DFT results

Cleavage through a sheet of Ge on Fe sites in the (110) plane of iron (space group Im-3m) (4.55 Ge per nm² or 1 per 4 primitive cells of the plane, neutral cell, cut between atomic planes 1.97 Å apart) was studied in r²SCAN on rescaled PBEsol geometries (remark: not checked against measurements), where its change in rigid work of separation per Ge atom relative to the pure crystal equals -0.91 eV, its ideal cleavage strength (rigid separation, estimated at the opening where the PBEsol stress peaks) equals 30.8 GPa and its peak traction change Δσ_max/σ_max,0 relative to the pure crystal (estimated at the PBEsol peak opening) equals -6.8 %.